Computed values

With r2SCAN-D4//ωB97X-D3(BJ), we obtain for the gas-phase protolysis SiF3OH + H2O → SiF2(OH)2 + HF (remark: the same calculation in ωB97M-V missed its lab check on activation energies) an activation enthalpy at 298 K (from separated reactants, singlet path) of 78.5 kJ/mol. Calculations on Mg,Nb-codoped polar orthorhombic HfO$_2$ (Pca2₁) with 3.12% Mg and 6.25% Nb on the cation sites (unstressed, one Hf$_{29}$Nb$_2$MgO$_{64}$ special quasi-random structure, single-domain, long axis labelled 1, positive 3 along the polarization relative to the fluorite parent phase) with r2SCAN (remark: not checked against measurements) yield a piezoelectric constant e33 of -1.32 C/m², a piezoelectric constant e31 of -2.13 C/m², a piezoelectric constant e32 of -1.55 C/m², a piezoelectric constant e15 of -0.34 C/m² and a piezoelectric constant e24 of 0.65 C/m². With DD-PBE0, we obtain for H interstitial in amorphous InGaZnO$_4$ (cooling rate 3 K/ps) (168-atom supercell, sample 1, E$_F$ at the CBM, referenced to ½H$_2$) (remark: a learned potential made the glass; not checked against measurements) a formation energy at the most stable site (charge -1, counting only the hydride at -1) of 0.40 eV. With r2SCAN+rVV10, we obtain for MgCp2 adsorbed on bare monoclinic ZrO2(-111) (coverage 0.75 per nm², intact) (remark: partly dissociated, with a bond stretched by over 18%) a largest change in C-C bond length on adsorption of -0.019 Å. With optB88-vdW//rev-vdW-DF2, we obtain for atomic Cl adsorbed on Ni/Si-terminated NiSi(111) precovered with 1.9 dmap per nm² (1.54 nm² cell, dmap: 1-dimethylamino-2-propoxide) (remark: the same calculation in rev-vdW-DF2 missed its lab check on clean surfaces; the layer has a lower arrangement that the search missed) an adsorption energy (negative if bound) of -3.85 eV. With HSE06 on r2SCAN geometries, we obtain for substitutional Mg on the Si site at the Si-core 90° Shockley partial in silicon carbide (F-43m) (Burgers vector 1/6⟨112⟩, line along ⟨110⟩, glide plane (111), core structure: glide set, with the double-period reconstruction, one defect per 12.3 Å of line) (remark: the same calculation in r2SCAN missed its lab check in Si) a binding energy to the dislocation (positive if they attract, Fermi level 0.64 eV above the valence band) of 3.73 eV and a binding energy to the dislocation (positive if they attract, Fermi level 2.23 eV above the valence band) of 1.30 eV. With r2SCAN, we obtain for a substitutional C atom next to the Co interstitial (C$_{Si}$–Co$_{i}$) in silicon-I (lowest formation energy configuration for each q) (remark: the pair may not be bound; one charge would lose its carrier to a band) a transition level above valence band (+1/0) of -0.02 eV, a pressure coefficient of the transition level's height above the valence band (+1/0) of -23 meV/GPa and a pressure coefficient of the transition level's depth below the conduction band (+1/0) of 5 meV/GPa. With PBE0-D3(BJ) on r2SCAN+rVV10 geometries, we obtain for the reaction Al-O + NH3 → Al-NH2 + H-O of one molecule with one Al-O bond in Al$_3$O$_3$N glass (at one 1.78 Å bond picked for a low transition state and for a low product, with the attacked Al bonded to 4 O and 1 N, and the leaving O to 3 Al at angles of 131° and 134° to the bond) (remark: not checked against measurements; a learned potential made the glass; other bonds change too; the search is unsure in glasses with a metal) an energy of the molecule beside the bond before it reacts (relative to the free gas and the empty glass) of 0.24 eV. With r2SCAN molecular dynamics, we obtain for the B primary knock-on atom (PKA) in boron nitride (hexagonal BN structure, bonded to 3 N, 192-atom cell at 0 K, at r2SCAN+rVV10's lattice, kicked about 3° off [-1010], 3° from pointing at a bonded neighbour, on a line that passes 0.1 Å from the N atom 1.4 Å ahead, one trajectory after a recoil of 39.1 eV) a potential energy over the perfect crystal's (at 2.13 fs) of 14.45 eV, a potential energy over the perfect crystal's (at 3.02 fs) of 24.78 eV, a potential energy over the perfect crystal's (at 4.66 fs) of 10.49 eV, a potential energy over the perfect crystal's (at 6.96 fs) of 11.24 eV, a potential energy over the perfect crystal's (at 10 fs) of 18.83 eV and a potential energy over the perfect crystal's (at 16.06 fs) of 25.63 eV. With PBEsol ΔSCF on r2SCAN+rVV10 geometries, we obtain for a C atom (in C2H5O; bonded to 3 H and C) of reacted EtOH (split into C2H5O (on Al) and H (on O)) on bare a-Al$_2$O$_3$ (coverage 0.90 × 10¹⁴ cm⁻²) (remark: one small patch, and a learned potential made the glass; other products may be lower) a core-level C 1s binding energy (from the vacuum level of the adsorbate-free surface, calibrated to one measured line) of 289.94 eV. With PBEsol, we obtain for Na-B co-doped wurtzite ZnO with 4.17% Na and 4.17% B on the cation sites (stress-free, single Zn$_{44}$Na$_2$B$_2$O$_{48}$ special quasirandom structure, lowest-barrier path found without constraints for polarization reversal in 48 formula units) (remark: not checked against measurements) a switching barrier of 50.4 meV per formula unit. Calculations on the reaction Al-O + H2 → Al-H + H-O of one molecule with one Al-O bond in Zr$_2$Al$_2$O$_7$ glass (at one 1.81 Å bond picked for a low transition state, with the attacked Al bonded to 5 O, and the leaving O to 1 Al and 2 Zr at angles of 101° and 125° to the bond, with the molecule beside it, before it reacts) with r2SCAN+rVV10 (remark: a learned potential made the glass) yield a distance from the attacked Al to the leaving O of 1.82 Å, a distance from the attacked Al to the molecule's attacking H of 2.34 Å, a distance from the molecule's attacking H to the transferred H of 0.75 Å and a distance from the leaving O to the transferred H of 2.19 Å. With optB88-vdW//rev-vdW-DF2, we obtain for the reaction NiCl2* → NiCl* + Cl* on Ni-terminated δ-Ni2Si(100) (axes b < a < c) precovered with 11.5 H per nm² (1.05 nm² cell) (remark: the same calculation in rev-vdW-DF2 missed its lab check on clean surfaces' barriers; the layer rearranges into a higher form than its reference, and a lower one may exist) a reverse activation barrier from the separately adsorbed products of 0.88 eV. Calculations on Tc on Ti's site in tetragonal SrTiO3 (I4/mcm) (charge -1, spin 1, about C2h symmetry, nucleus: Ti with 6 O at 1.92 to 1.99 Å, 3.9 Å from the atom with the most spin, mean of 2 alike) with PBEsol on HSE06 geometries (remark: hardly checked against measurements for such a metal; some of the distortion may be the host's own) yield an isotropic ⁴⁷Ti hyperfine coupling a of 1.64 MHz and an axial ⁴⁷Ti hyperfine coupling b (A∥ = a + 2b) of -0.27 MHz. Calculations on an O atom (neighbours Zn at 1.92 Å (which has 4 O), In at 2.07 Å (5 O), In at 2.10 Å (6 O), In at 2.42 Å (6 O); 1.86 Å from the defect) at an O vacancy (charge +2; the missing O was bonded to 3 In and 1 Zn; nearest metals Zn at 1.9 Å, In at 2.3 Å, In at 2.6 Å, In at 2.7 Å and In at 3.2 Å) in a-InZnO (In:Zn = 2:1) with LAK with a full core hole on r2SCAN geometries (remark: such values missed their lab check; a learned potential made the glass) yield a shift of the onset of the O K-edge absorption (relative to the same atom without the defect) of 0.43 eV and a shift of the centroid of the O K-edge absorption (relative to the same atom without the defect) of 0.05 eV. With TASK on r2SCAN+rVV10 geometries, we obtain for a short-circuited CoSi$_2$(001)/Hf$_{0.5}$Zr$_{0.5}$O$_2$(001)/CoSi$_2$(001) capacitor with a ferroelectric Pca2_1 film and Si-terminated electrodes (8 cation planes thick, ordered alloy, fluorite-type CoSi2 strained to fit the film, abrupt single-domain model, polarization counted from cubic fluorite, with 1/2 O removed for each outermost cation at its top interface, polarized away from the top interface) (remark: not checked against measurements; the electrode is strained by up to 5.1%) a shift of the top interface's electron barrier from the stoichiometric interface's of 0.26 eV.